Computed values

| Formula | Space group | Functional | Remark | SiGe–SiC mixing energy (F-43m endmembers as reference) [meV atom⁻¹] |
|---|---|---|---|---|
| CGeSi₂ | P-4m2 | DFT (LDA) | doubtful: the cell and its end members may not have kept one structure | 419.2 |